| formula | symmetry | case | functional | energy of substitution [eV] |
|---|---|---|---|---|
| tetragonal magnesium cadmium zinc selenide MgCdZn2Se4 | I-42m | Ag_Mg, 1 in every 5 substituted | r²SCAN | 3.46 |